compound & space group & case & measured & method & theoretical band gap [eV] \\
\hline
VPbO3 & No. 11 & antiferromagnetic order between adjacent (010) planes & - & HSE & 3.0 \\
Ga2ZnAg2S5 & No. 8 & (001)-plane biaxial strain: -1% & - & HSE & 1.7 \\
FeSiO3 (ferrous metasilicate) & No. 51 & - & - & HSE & 3.1 \\
In2Ni3Co & No. 8 & - & - & HSEsol & 0.0 \\
Co2MgB2 & No. 139 & - & - & HSE & 0.0 \\
VBaNaF6 & No. 149 & (0001)-plane biaxial strain: +0.5% & - & sX-LDA & 5.2 \\
VTlBr6 & No. 216 & - & - & HSEsol & 1.2 \\
cyclododecasulfur (sulfur) & - & - & S (native sulfur, Fddd): band gap = 2.6 eV (approximate) & GW (G₀W₀@r²SCAN) & 3.6 \\